Computed values

| crystal | system | method | remark | 0 K thermochemical threshold energy [eV] |
|---|---|---|---|---|
| gas-phase ion-pair formation e⁻ + TaCl3(OtBu) → TaCl3⁻ + OtBu⁺ (rearranged) + e⁻ | - | B2GP-PLYP-D3(BJ)//ωB97X-D3(BJ) | not checked against measurements; a ground state's spin is unsure | 9.46 |
| gas-phase dissociative electron attachment e⁻ + Ni(NMe2) → Ni + NMe2⁻ | - | B2GP-PLYP-D3(BJ)//ωB97X-D3(BJ) | not checked against measurements; the double hybrid and the other functionals disagree; spin-contaminated; an electronic state is unsure | 0.86 |
| the gas-phase ion-pair formation e⁻ + AsF2 → AsF⁺ + F⁻ + e⁻ | - | PBE0-D3(BJ)//ωB97X-D3(BJ) | not checked against measurements | 10.66 |
| the gas-phase dissociative ionization e⁻ + Ru(CO)4(OH2) → Ru(CO)4⁺ + H2O + 2 e⁻ | - | r2SCAN-D4//ωB97X-D3(BJ) | not checked against measurements | 8.08 |
| gas-phase dissociative ionization e⁻ + TiF(NMe2) → TiF + NMe2⁺ + 2 e⁻ | - | r2SCAN-D4//ωB97X-D3(BJ) | not checked against measurements; a ground state's spin is unsure; the ion is taken intact, though it has a lower isomer | 12.09 |
| gas-phase dissociative electron attachment e⁻ + Te(OMe)2 → Te(OMe) + OCH3⁻ | - | PBE0-D3(BJ)//ωB97X-D3(BJ) | not checked against measurements | 0.82 |
| the gas-phase dissociative electron attachment e⁻ + Sn(CH2tBu)Cl3 → SnCl3⁻ + CH2tBu | - | r2SCAN-D4//ωB97X-D3(BJ) | not checked against measurements | -1.41 |
| the gas-phase ion-pair formation e⁻ + ZrCl3(OSiMe3) → ZrCl2(OSiMe3)⁺ (rearranged) + Cl⁻ + e⁻ | - | B2GP-PLYP-D3(BJ)//ωB97X-D3(BJ) | not checked against measurements | 8.17 |
| polar dissociation of an isolated CBr2 molecule to CBr⁺ and Br⁻ by electron impact | - | ωB97M-V//ωB97X-D3(BJ) | not checked against measurements | 8.09 |
| the gas-phase dissociative electron attachment e⁻ + PCl2Br → PCl2 + Br⁻ | - | B2GP-PLYP-D3(BJ)//ωB97X-D3(BJ) | not checked against measurements | -0.68 |
| gas-phase dissociative ionization e⁻ + SiCl3(NHtBu) → SiCl2(NHtBu) + Cl⁺ + 2 e⁻ | - | r2SCAN-D4//ωB97X-D3(BJ) | not checked against measurements | 17.64 |
| Si(OH)2⁺ formation from gas-phase SiO(OH)2 (e⁻ + SiO(OH)2 → Si(OH)2⁺ + O + 2e⁻) | - | r2SCAN-D4//ωB97X-D3(BJ) | not checked against measurements | 14.67 |
| CH2NH2⁺ + CH2NH2 + 2e⁻ channel in electron ionization of gaseous H2NCH2CH2NH2 | parent molecule: ethylenediamine | r2SCAN-D4//ωB97X-D3(BJ) | - | 9.27 |
| gas-phase dissociative electron attachment e⁻ + InMe2(iBu) → InMe(iBu) + CH3⁻ | - | PBE0-D3(BJ)//ωB97X-D3(BJ) | not checked against measurements | 2.68 |
| the gas-phase dissociative electron attachment e⁻ + ZrCp(NH2)3 → Zr(NH2)3⁻ + Cp | - | PBE0-D3(BJ)//ωB97X-D3(BJ) | not checked against measurements | 3.96 |
| gas-phase dissociative ionization e⁻ + BH(OiPr) → B(OiPr) + H⁺ + 2 e⁻ | - | B2GP-PLYP-D3(BJ)//ωB97X-D3(BJ) | not checked against measurements | 15.96 |
| gas-phase dissociative ionization e⁻ + InMe(NEt2) → InMe⁺ + NEt2 + 2 e⁻ | - | B2GP-PLYP-D3(BJ)//ωB97X-D3(BJ) | not checked against measurements | 8.40 |
| gas-phase ion-pair formation e⁻ + CoMe(CO)4 → CoMe(CO)3⁻ + CO⁺ + e⁻ | - | B2GP-PLYP-D3(BJ)//ωB97X-D3(BJ) | not checked against measurements; the double hybrid and the other functionals disagree; spin-contaminated | 15.40 |
| dissociative electron ionisation of isolated Co(CO)(NO)(PF3) (products: Co(CO)(PF3), NO⁺, 2 e⁻) | - | r2SCAN-D4//ωB97X-D3(BJ) | not checked against measurements; the double hybrid and the other functionals disagree | 12.26 |
| gas-phase electron-impact dissociative ionization SiHFClBr + e⁻ → Br⁺ + SiHFCl + 2e⁻ | - | PBE0-D3(BJ)//ωB97X-D3(BJ) | not checked against measurements | 15.77 |
| the gas-phase dissociative ionization e⁻ + YCl2(OiPr) → YCl(OiPr)⁺ + Cl + 2 e⁻ | - | r2SCAN-D4//ωB97X-D3(BJ) | not checked against measurements | 11.11 |
| gas-phase ion-pair formation e⁻ + WOCl4(NHMe2) → WOCl3(NHMe2)⁺ + Cl⁻ + e⁻ | - | r2SCAN-D4//ωB97X-D3(BJ) | not checked against measurements | 6.35 |
| dissociative electron attachment to gas-phase MoClBr4 yielding MoClBr3⁻ + Br | - | B2GP-PLYP-D3(BJ)//ωB97X-D3(BJ) | not checked against measurements | -1.14 |
| gas-phase dissociative electron attachment e⁻ + YCl3(OMe2) → YCl2(OMe2)⁻ (as loosely held pieces) + Cl | - | ωB97M-V//ωB97X-D3(BJ) | not checked against measurements | 5.06 |
| the gas-phase dissociative ionization e⁻ + BCl2(NEt2) → BCl2⁺ + NEt2 + 2 e⁻ | - | r2SCAN-D4//ωB97X-D3(BJ) | not checked against measurements | 12.42 |
| e + GeCl2(C2H4) → C2H4 + GeCl2+ + 2e (dissociative ionization, gas phase) | - | ωB97M-V//ωB97X-D3(BJ) | not checked against measurements | 10.38 |
| the gas-phase dissociative ionization e⁻ + GaMe → Ga⁺ + CH3 + 2 e⁻ | - | CCSD(T)//ωB97X-D3(BJ) | not checked against measurements | 8.64 |
| polar dissociation of an isolated YFCl2 molecule to YCl2⁺ and F⁻ by electron impact | - | ωB97M-V//ωB97X-D3(BJ) | not checked against measurements | 10.06 |
| gas-phase dissociative electron attachment e⁻ + TiCpBr2 → TiBr2 + Cp⁻ | - | PBE0-D3(BJ)//ωB97X-D3(BJ) | not checked against measurements | 2.25 |
| the gas-phase dissociative ionization e⁻ + GeMe2(OMe) → GeMe(OMe) + CH3⁺ + 2 e⁻ | - | B2GP-PLYP-D3(BJ)//ωB97X-D3(BJ) | not checked against measurements | 11.27 |
| the gas-phase ion-pair formation e⁻ + Hf(NMe2)3(OEt) → Hf(NMe2)2(OEt)⁺ + NMe2⁻ + e⁻ | - | PBE0-D3(BJ)//ωB97X-D3(BJ) | not checked against measurements | 8.92 |
| the gas-phase dissociative ionization e⁻ + Sn(OMe)4 → Sn(OMe)3 + OCH3⁺ (rearranged) + 2 e⁻ | - | r2SCAN-D4//ωB97X-D3(BJ) | not checked against measurements | 10.16 |